Computed values

PET-OMAD-S (machine-learned potential) gives Ga7P6Sb (#8) an elastic-constant Debye temperature T_D of 362.0 K.